formula; space group; case; theory; result
Pb2ZrSnO6; Cm; -; MACE-MPA-0 (machine-learned potential); formation energy -2.1 eV/atom
GaAlPAs; Pmm2; -0.5% biaxial strain in the (001) plane; PBEsol; static dielectric constant 13